Computed values

| Compound | Symmetry | Case | Theory | Calculated widest gap near the Fermi level [eV] | Calculated gap between filled and empty levels [eV] |
|---|---|---|---|---|---|
| BaScCuTe<sub>3</sub> | #11 | Br replacing Te (next to 3 Sc), 1 out of 18 | HSE06 | 0.822 | 0.000 |